First-principles data

[r2SCAN] yttrium aluminum fluoride (Y₂AlF₉) (P3̄m1): m* of holes parallel to the (001) plane = 4.8 mₑ, m_h* (∥ c) = 5.5 mₑ
[r2SCAN] potassium beryllium fluoride (KBe₂F₅) (C2): m_h* (∥ c) = 5.2 mₑ, b-axis hole effective mass = 12 mₑ, effective hole mass m_h along the reciprocal axis a* = 26 mₑ
[r2SCAN] MgH₂Se₂O₆ (P2₁/c): b-axis hole effective mass = 4.6 mₑ, hole eff. mass (12° from bc-plane normal) = 9.1 mₑ, hole effective mass m_h* at 12° from [001] = 26 mₑ
[r2SCAN+rVV10] C₁₆H₁₇NO₅ (P1̄): hole eff. mass (a direction) = 4.4 mₑ, effective mass of holes normal to the (010) plane = 28 mₑ
[r2SCAN+rVV10] Hg₃SeO₁₀Te₂ (P2₁): b-axis hole effective mass = 4.4 mₑ, m_h* (5° from c*) = 6.6 mₑ, m_h at 5° to [100] = 13 mₑ
[r2SCAN+U] ZnMn(SeO4)2 (I-4m2): m* of holes parallel to the (001) plane = 7.2 mₑ, m_h* (∥ c) = 7.0 mₑ
[r2SCAN+rVV10] K₃SbBr₆ (P2₁/c): m_h* (2° from c*) = 4.0 mₑ, b-axis hole effective mass = 6.1 mₑ, m_h at 2° to [100] = 6.2 mₑ
[r2SCAN+rVV10] C₁₈H₁₇NO₃S (P1̄): hole effective mass along a direction 20° from [111̄] = 3.8 mₑ, hole effective mass along a direction 24° from [111] = 7.9 mₑ, hole effective mass along a direction 9° from [11̄0] = 30 mₑ